At the SevenNet-0 (machine-learned potential) level, Zr4Co7Ge6 (space group Im-3m) (+3.6% biaxial strain in the (111) plane) shows a volume of 15.1 Å3/atom.
At the MACE-MPA-0 (machine-learned potential) level, Bi4O4SeTe (space group C2/m, #12) (-1.5% strain applied along the [001] axis) shows a total energy per atom referenced to zero strain of 1.256 meV per atom and a tension-positive uniaxial stress of -1.339 GPa.